{"formula": "SrAu6Al", "sg": "R-3m", "xc": "r2SCAN", "Al quadrupolar coupling magnitude [MHz]": 19.3, "highest ν_NQR(Al) [MHz]": 5.80}
{"formula": "ScNiIrZn", "sg": "No. 47", "xc": "r2SCAN", "Ni quadrupolar coupling magnitude [MHz]": 11.4, "highest ν_NQR(Ni) [MHz]": 5.93, "Vzz(Zn) [×10²¹ V/m²]": 2.82, "zinc electric field gradient (EFG) asymmetry parameter": 0.68, "Zn quadrupolar coupling magnitude [MHz]": 8.33, "highest ν_NQR(Zn) [MHz]": 2.32}
{"formula": "La₂Cu₄InSn₃", "sg": "No. 115", "xc": "r2SCAN", "In quadrupolar coupling magnitude [MHz]": 242, "highest ν_NQR(In) [MHz]": 40.4}
{"formula": "Y₂TiInN", "sg": "No. 123", "xc": "r2SCAN", "N quadrupolar coupling magnitude [MHz]": 1.17, "highest ν_NQR(N) [MHz]": 0.878}
{"formula": "NiPd₃Ga₄", "sg": "No. 146", "xc": "r2SCAN", "Pd quadrupolar coupling magnitude [MHz]": 15.1, "highest ν_NQR(Pd) [MHz]": 4.19}
{"formula": "SrLaCuSeS₂", "sg": "No. 63", "xc": "r2SCAN+rVV10", "La quadrupolar coupling magnitude [MHz]": 25.9, "highest ν_NQR(La) [MHz]": 5.52, "Vzz(Cu) [×10²¹ V/m²]": -1.98, "copper electric field gradient (EFG) asymmetry parameter": 0.76, "Cu quadrupolar coupling magnitude [MHz]": 10.5, "highest ν_NQR(Cu) [MHz]": 5.74}
{"formula": "KMnF₄·H₂O", "sg": "No. 15", "xc": "r2SCAN+U", "O quadrupolar coupling magnitude [MHz]": 8.04, "highest ν_NQR(O) [MHz]": 2.22}
{"formula": "LiSr₂ScSi₂", "sg": "No. 72", "xc": "r2SCAN", "Sr quadrupolar coupling magnitude [MHz]": 12.8, "highest ν_NQR(Sr) [MHz]": 2.12, "Vzz(Sc) [×10²¹ V/m²]": -2.47, "scandium electric field gradient (EFG) asymmetry parameter": 0.65, "Sc quadrupolar coupling magnitude [MHz]": 13.1, "highest ν_NQR(Sc) [MHz]": 2.69}
{"formula": "LaZn2Ge2", "sg": "I4/mmm", "xc": "r2SCAN", "Zn quadrupolar coupling magnitude [MHz]": 7.33, "highest ν_NQR(Zn) [MHz]": 2.20, "Vzz(Ge) [×10²¹ V/m²]": -11.9, "germanium electric field gradient (EFG) asymmetry parameter": 0.00, "Ge quadrupolar coupling magnitude [MHz]": 56.2, "highest ν_NQR(Ge) [MHz]": 9.37}
{"formula": "tetragonal bismuth cobaltite", "xc": "r2SCAN+U", "Co quadrupolar coupling magnitude [MHz]": 148, "highest ν_NQR(Co) [MHz]": 31.8}
{"formula": "MgZn₂Al", "sg": "No. 63", "xc": "r2SCAN", "Zn quadrupolar coupling magnitude [MHz]": 9.38, "highest ν_NQR(Zn) [MHz]": 2.81, "Vzz(Al) [×10²¹ V/m²]": 0.74, "aluminum electric field gradient (EFG) asymmetry parameter": 0.67, "Al quadrupolar coupling magnitude [MHz]": 2.62, "highest ν_NQR(Al) [MHz]": 0.732}
{"formula": "CaZr₂Ni₉", "sg": "No. 166", "xc": "r2SCAN", "Zr quadrupolar coupling magnitude [MHz]": 12.6, "highest ν_NQR(Zr) [MHz]": 3.77}